First-principles data

With r²SCAN, we obtain for a Ga atom (bonded to 4 O; 3.76 Å from the defect) at an O vacancy (charge 0; the missing O was bonded to 3 In; nearest metals In at 1.9 Å, In at 2.0 Å, In at 2.1 Å, Zn at 2.9 Å and Ga at 3.4 Å) in InGaZnO₄ quenched into the amorphous state at 3 K ps⁻¹ (remark: not checked against measurements; a learned potential made the glass; with the core hole its sign may differ) a ΔE_B(Ga 1s, initial state) with respect to the pristine-film Ga average of -0.04 eV and an initial-state ΔBE(Ga 1s) vs. the same atom without the defect of 0.14 eV.